Simulation summary

With DFT-r2SCAN, we obtain for U$_{2}$SeS (space group R$\bar{3}$m) an absolute local spin moment on U including SOC of 2.27 Bohr magnetons.